Computed values

Within scalar-relativistic CCSD(T), a free pair of neutral hydrogen and germanium atoms (b = 0 trajectory on the lowest electronic state found, as a function of relative translational energy) (remark: not checked against measurements) is found to have a distance of closest approach (at 1 eV) of 1.086 Å, a distance of closest approach (at 3 eV) of 1.014 Å, a distance of closest approach (at 10 eV) of 0.865 Å, a distance of closest approach (at 30 eV) of 0.671 Å, a distance of closest approach (at 100 eV) of 0.4435 Å and a distance of closest approach (at 300 eV) of 0.2884 Å.
Within HSE06 (relaxed in HSE06), oxygen vacancy in amorphous In–Ga–Zn–O (In:Ga:Zn = 4:2:3) (averaged across samples, EF at the CBM, relative to half the O2 energy) (remark: a learned potential made the glass; not checked against measurements) is found to have a lowest formation energy plus long-range migration barrier (charge +2) of 3.36 eV.
Within r2SCAN+rVV10 + harmonic transition-state theory on rescaled r2SCAN geometries and vibrations, migration of the C interstitial in titanium aluminide (space group P4/mmm, tetragonal) (along the fastest axis, parallel to the (001) plane, CH4 and H2 partial pressures of 1 bar each, dilute-solution approximation, compound formation neglected) (remark: not checked against measurements; run without spin, though r2SCAN would give the crystal moments; reaching this path from the most stable site may cost more; beyond the dilute limit, so only a formal value) is found to have a log10 of the permeability in atoms/(m s) (100 °C) of -7.4, a log10 of the permeability in atoms/(m s) (400 °C) of 8.2 and a log10 of the permeability in atoms/(m s) (800 °C) of 15.9.
the vapor-phase conversion of Ga(CH3)3 and TiCl4 into Ga(CH3)2Cl and Ti(CH3)Cl3 by exchange of ligands was studied in r2SCAN-D4//ωB97X-D3(BJ) (remark: not checked against measurements), where its reaction enthalpy at 298 K equals 10.5 kJ/mol.
One He atom in hydrogenated a-SiCN containing 21 atom % H (Si46N32C26H28 supercell) (in the ring of 6 Si, 4 C and 2 N atoms forming one cell's bottleneck, centered 1.35 Å from the closest atom of the undeformed glass, with a closest contact of 1.80 Å between He and H) was studied in r2SCAN+rVV10 (remark: the glass is a bond-switching model), where its length of the hop over the barrier equals 6.7 Å, its largest net move of an atom of the glass in the hop over the barrier equals 0.5 Å, its barrier of that single hop from its shallower side (at coarser settings) equals 0.23 eV and its barrier of that single hop from its deeper side (at coarser settings) equals 1.32 eV.
gaseous GaMe(NMe2)⁺ (cation of: (dimethylamido)(methyl)gallium) was studied in ωB97M-V//ωB97X-D3(BJ), where its ground-state spin multiplicity equals 1.
An O atom (neighbours Ga at 1.98 Å (which has 4 O), In at 2.12 Å (5 O), Zn at 2.15 Å (5 O), In at 2.19 Å (6 O); 3.67 Å from the defect) at interstitial H (charge -1; as H on metal; nearest metals Ga at 1.8 Å, In at 2.0 Å, Zn at 2.5 Å, In at 3.1 Å and Ga at 3.2 Å) in amorphous phase of In-Ga-Zn-O with 2:1:1 cation stoichiometry was studied in LAK ΔSCF on r2SCAN geometries (remark: not checked against measurements; a learned potential made the glass; usually not the lowest form at this charge; without the cell's charged background, about 0.2 eV higher per unit of positive charge), where its core-level O 1s binding-energy shift (relative to its element's mean in the defect-free film) equals -0.01 eV.
Within HSE06 ΔSCF on r2SCAN+rVV10 geometries, low-cristobalite SiO2(101) covered with OCH3 at an areal density of 4.9 nm⁻² (remark: its lab check passed, but had no case like this) is found to have a core-level Si 2p3/2 binding energy (interior line, about 5 Å deep, from the vacuum level, calibrated to one measured line) of 107.63 eV and a core-level O 1s binding energy (interior line, about 5 Å deep, from the vacuum level, calibrated to one measured line) of 536.80 eV.
Within HSE06 on r2SCAN geometries, an In atom (bonded to 5 O; 3.89 Å from the defect) at an O vacancy holding one H (charge -1; as H on metal; the missing O was bonded to 1 In and 3 Zn; nearest metals Zn at 1.7 Å, In at 2.0 Å, Zn at 2.3 Å, Zn at 3.1 Å and Zn at 3.2 Å) in low-density non-crystalline InGaZnO4 (mass density 4.75 g/cm³) (remark: such values missed their lab check, which had only other elements; a learned potential made the glass; it may ionize in a larger cell; metals trap two of the electrons, and in HSE06 such forms are almost never as stable as charge +1) is found to have a quadrupole coupling C_Q of ¹¹⁵In of -113 MHz.
Experiment gives undoped Pd2Si (P-62m) a band gap of 0 eV (a metal, no gap). A free-standing 0.45 nm diameter [0001] nanowire of Pd2Si (space group P-62m) (4 atoms per repeat, as Pd2Si2) was studied in PBEsol + non-self-consistent spin-orbit coupling on rescaled r2SCAN geometries (remark: partly reconstructed from the ideal cut), where its calculated band gap equals 0.41 eV.
The reaction Ru(dmbd)(CO)3 → C9H9O3Ru* + H* (by C-H scission; Ru(dmbd)(CO)3 = tricarbonyl(2,3-dimethylbutadiene)ruthenium) on clean (110) surface of tungsten (1.13 nm² periodic slab model) was studied in rev-vdW-DF2//r2SCAN+rVV10 (remark: not checked against measurements), where its reaction energy (from the separated reactants to the adsorbed products) equals -4.99 eV.
Within r2SCAN with HSE06 band edges, Cl_{S} in zinc-blende cadmium sulphide (space group F-43m, cubic) (best-case growth conditions for incorporation, μ_Cl = -2.06 eV and μ_S = -1.61 eV with the elemental standard states as zero) (remark: not checked against measurements) is found to have a formation energy with Fermi level at valence band top (charge +1) of -1.46 eV and a formation energy with Fermi level in mid gap of -0.41 eV.